Simulation summary

Q: What does optPBE-vdW give for AgAl$_{5}$ (C2/m)?
A: The calculated E$_{gap}$ is 0.0 eV.

Q: What does HSE12s give for LaRu$_{2}$Si$_{2}$N (I4/mmm)?
A: The bulk elastic modulus is 194 GPa.

Q: What does SG4 give for CsK2InCl6 (R3) (-2% biaxial strain in the (0001) plane)?
A: The calculated direct band gap is 3.985 eV.

Task: estimate the BEEF-vdW result for V$_{4}$S$_{5}$Te$_{3}$ (P3m1).
Answer: electronic DOS in a window of about ±0.4 eV centered on the Fermi energy 0.771 states/eV per atom, DOS spin polarization near E$_{F}$ 51.97 % and highest spin magnetic moment among all atomic sites 1.192 μB

Task: estimate the MACE-MPA-0 (machine-learned potential) result for B1 indium nitride (+2.25% [110]/[001] shear strain).
Answer: lowest optical-branch frequency at the BZ center (negative for an imaginary mode) 211.1 cm-1

Q: What does SevenNet-l3i5 (machine-learned potential) give for MgYPdAg (F-43m)?
A: The bulk elastic modulus is 77 GPa.

Q: What does LDA (VWN) give for In$_{2}$GaP$_{3}$ (I-4m2) (at 8 GPa)?
A: The calculated direct band gap is 1.042 eV.

Q: What does PBEsol give for CuBC$_{4}$N$_{4}$ (copper(I) tetracyanoborate) (P-43m) (under uniaxial strain of -4.5% in the [001] direction, other dimensions fixed)?
A: The elastic strain energy is 7.916 meV atom⁻¹ and the tension-positive uniaxial stress is -3.700 GPa.